DFT results

## ZrRh2 (space group P6_3/mmc)
HSE06 hybrid DFT results
formation energy: -0.96 eV per atom

## Mn3CuN (space group P-4m2)
r2SCAN meta-GGA results
formation energy: -0.33 eV per atom

## Cd2Zr2Zn (space group I4/mmm)
PET-MAD-S 1.6 (machine-learned potential) results
formation energy: -0.21 eV per atom

## B7P2N3Sb2 (space group R3m)
GAM results
formation energy: 0.54 eV per atom

## Ga2Al2N3As (space group Cmm2)
r2SCAN meta-GGA results
formation energy: -0.67 eV per atom

## Zn4SeTe3 (space group R3m)
PET-OMAD-S (machine-learned potential) results
formation energy: -0.45 eV per atom

## ScNbV2P2 (space group I4mm)
r2SCAN+SOC results
formation energy: -1.09 eV per atom

## Ba2Sr4Se3Te3 (space group C2/m)
PET-OMat-S (machine-learned potential) results
formation energy: -1.89 eV per atom

## InGa3As2SbP (space group Pm)
DFT-LDA results
formation energy: -0.20 eV per atom

## Ga2Al2P3Sb (space group Cmm2)
vdW-DF3-opt2 results
formation energy: -0.37 eV per atom

## L12 AuAg3 (space group Pm-3m)
HSE06 hybrid DFT results
formation energy: -0.05 eV per atom

## Ti2InGa (space group P4/mmm)
WC results
formation energy: -0.36 eV per atom

## CuIn2 (space group Fm-3m)
BEEF-vdW results
formation energy: 0.02 eV per atom

## MgSnSSe (space group C2/m)
DFT (PBEsol) results
formation energy: -0.86 eV per atom

## Ge5S2Se3 (space group I4/mmm)
vdW-DF2 results
formation energy: -0.30 eV per atom

## MnIn2S2Se2 (space group P1)
r2SCAN meta-GGA results
formation energy: -0.83 eV per atom